Simulation summary

## Ti<sub>5</sub>Mo intermetallic in P-3m1, no. 164
DFT (r2SCAN) results
volume: 16.6 Å³ per atom

## scandium indium sulfide ScIn<sub>3</sub>S<sub>6</sub> in R32, no. 155, R32 ordering, 50% unlike pairs
hybrid DFT (HSE06) results
volume: 21.9 Å³ per atom

## nickel aluminum phosphide Ni<sub>8</sub>Al<sub>2</sub>P in Immm, no. 71, uniaxial strain ε = +1.2% along [100]
DFT-PBEsol results
density of states within about 0.4 eV of the Fermi level: 0.739 states/eV per atom
energy relative to the unstrained cell: 1.377 meV/atom
uniaxial stress, positive in tension: 3.408 GPa

## SnVPt2Se8 in P2/m
rVV10 results
net magnetic moment: 0.11 μB per atom